DFT results

Compound	Symmetry	Method	Computed band gap including spin-orbit coupling [eV]	observed
palladium tin germanide (Pd₂SnGe)	Pmn2₁	r2SCAN	0.00	-
strontium zinc tin germanide (SrZn₂SnGe)	I4mm	r2SCAN	0.00	-
Ca3Au3Sn2	Cmcm	r2SCAN	0.00	-
Sc₄GeTe₃	I4/mmm	HSE06	0.00	-
thallium cerium tin sulfide (Tl₃Ce₃SnS₈)	R-3m	r²SCAN+rVV10	0.00	-
ZnCrSnSe4	Imma	r2SCAN	0.00	-
intermetallic Sc₃Ag₂Au	P4/mmm	r2SCAN	0.00	-
CsIrO3	P63/mmc	HSE06	0.00	-
hexagonal close-packed Re	-	r2SCAN	0.00	band gap = 0 eV (a metal, no gap)
lanthanum hafnium rhodium arsenide (La₂HfRh₃As₄)	P-4m2	r2SCAN	0.00	-
intermetallic VWRh₂	P4/mmm	r2SCAN	0.00	-
calcium copper tin germanide (Ca₂Cu₄Sn₃Ge)	P-4m2	r2SCAN	0.00	-
intermetallic MgGa₂Bi	P4/mmm	r2SCAN	0.00	-
InSbTe₂	R-3m	HSE06	0.00	-
intermetallic LaScTiIr₂	I-4m2	r2SCAN	0.00	-
plutonium rhodium iridium germanide (PuRhIrGe₂)	I-4m2	r2SCAN	0.00	-
Ba2YbWO6	P-1	r²SCAN+U	0.00	-
HfZrPd2Cu2Ga2	P-4m2	r2SCAN	0.00	-
intermetallic SrEuCd₂Pb₂	P3m1	r2SCAN	0.00	-
platinum gold telluride (PtAuTe₄)	C2/m	r²SCAN+rVV10	0.00	-
intermetallic WFe₃Ir₄	C2/m	r2SCAN	0.00	-
intermetallic V₂W₂Mo₃	C2/m	r2SCAN	0.00	-
intermetallic RhBi	Pnma	HSE06	0.00	RhBi (B8_1, P63/mmc): band gap = 0 eV (a metal, no gap)
Cr3Pt12In	P4/mmm	r2SCAN	0.00	-
intermetallic Ca₃Zn₂Sn₇	P2/m	r2SCAN	0.00	-
Y₈Ge₅Sb	I-4	r2SCAN	0.00	-
YbAu	Pnma	r2SCAN	0.00	-
scandium manganese iridium germanide (Sc₃Mn₂IrGe₃)	Amm2	r2SCAN	0.00	-
magnesium hafnium nitride (MgHf₄N₅)	I4/m	r2SCAN	0.00	-
PuMgSbI	R-3m	r²SCAN+rVV10	0.00	-
intermetallic Pd₄AgAu₅	P4/mmm	r2SCAN	0.00	-
ytterbium palladium tungsten oxide (Yb₂PdWO₆)	C2/m	r²SCAN+U	0.00	-